First-principles data

At the DFT-LDA level, CuVBr2F [P2/m] shows a net magnetic moment μ of 0.6 μ_B/atom.
According to rev-vdW-DF2, HfVS4 [P-3m1] (-3.6% biaxial strain in the (0001) plane) (remark: doubtful) has a net magnetic moment μ of 0.1 μ_B/atom.